Simulation summary

CrNb11 (space group Cmmm, orthorhombic) | DFT-r2SCAN | density 8.511 g cm⁻³ | mean distance to the closest neighbouring atom 2.778 Å | unit-cell parameter a 4.635 Å | b lattice parameter 13.82 Å | lattice parameter c 6.540 Å | average distance from the Cr site to its 8 nearest neighbors 2.775 Å
NaHg2GaS4 (space group C2) | DFT-PBEsol | density 5.329 g cm⁻³ | mean distance to the closest neighbouring atom 2.400 Å
Hg3PbTe4 (space group I-42m, tetragonal) | DFT-PBEsol | density 7.326 g cm⁻³ | mean distance to the closest neighbouring atom 2.863 Å | unit-cell parameter a 6.698 Å | lattice parameter c 13.33 Å | average distance from the Pb site to its 4 nearest neighbors 3.100 Å
Al2In2ScN5 (space group R3m, rhombohedral) | DFT-HSE06 | density 5.011 g cm⁻³ | mean distance to the closest neighbouring atom 1.997 Å | unit-cell parameter a 3.328 Å | lattice parameter c 41.30 Å | average distance from the Al site to its 4 nearest neighbors 1.973 Å
ZnBe4S5 (space group I-4m2, tetragonal) | DFT-HSE06 | density 2.840 g cm⁻³ | mean distance to the closest neighbouring atom 2.132 Å | unit-cell parameter a 3.496 Å | lattice parameter c 25.05 Å | average distance from the S site to its 4 nearest neighbors 2.152 Å
Sr4CaO5 (space group C2/m, monoclinic) | DFT-r2SCAN | density 4.708 g cm⁻³ | mean distance to the closest neighbouring atom 2.510 Å | unit-cell parameter a 11.97 Å | b lattice parameter 3.604 Å | lattice parameter c 8.843 Å | lattice angle β of the conventional cell 119.5 °
CrNaSe2 (space group R-3m, rhombohedral) | DFT-PBEsol | density 4.789 g cm⁻³ | mean distance to the closest neighbouring atom 2.637 Å | unit-cell parameter a 3.718 Å | lattice parameter c 20.24 Å | average distance from the Na site to its 12 nearest neighbors 3.338 Å [lab value: a = 3.71, c = 20.29 Å (NaHF2 type, hexagonal axes)]
Ga2O3 (space group Pbca, orthorhombic) | DFT-r2SCAN | density 6.540 g cm⁻³ | mean distance to the closest neighbouring atom 1.924 Å | unit-cell parameter a 4.993 Å | b lattice parameter 5.225 Å | lattice parameter c 14.60 Å | average distance from the Ga site to its 6 nearest neighbors 2.003 Å [lab value: Ga2O3 (corundum, R-3c): density 6.44 g/cm³ (calculated from unit cell)]